Calculated properties

| compound | system | functional | remark | energy change of the conversion reaction [eV] |
|---|---|---|---|---|
| adsorbate-free amorphous HfO₂ | reaction Hf* + SiF4(g) → [1 Si in Hf's place]* + HfF4(g) at a top Hf atom (originally bonded to 5 O), A = 1.19 nm² per surface cell | HSE06-D3(BJ)//r²SCAN+rVV10 | not checked against measurements; one patch of a glass that a learned potential made | 1.17 |
| bare beta-Ga₂O₃(010) | reaction Ga* + HfCl4(g) → [1 Hf in Ga's place, with 1 Cl adsorbed]* + GaCl3(g) at a top Ga atom (originally bonded to 3 O), A = 1.37 nm² per surface cell | rev-vdW-DF2//r²SCAN+rVV10 | not checked against measurements; the surface is metastable, as it has a lower form | -2.12 |
| bare α-Al2O3(0001) | reaction Al* + SiCl4(g) → [1 Si in Al's place, with 1 Cl adsorbed]* + AlCl3(g) at a top Al atom (originally bonded to 3 O), 1.37 nm² cell | HSE06-D3(BJ)//r²SCAN+rVV10 | not checked against measurements | -1.77 |
| clean In₂O₃(111), bixbyite (D5_3) structure | reaction In* + 2 Zn(CH3)2(g) → [2 Zn in In's place, with 1 CH3 adsorbed]* + In(CH3)3(g) at a top In atom (originally bonded to 5 O), A = 1.78 nm² per surface cell | rev-vdW-DF2//r²SCAN+rVV10 | not checked against measurements; a state may be metastable | -0.25 |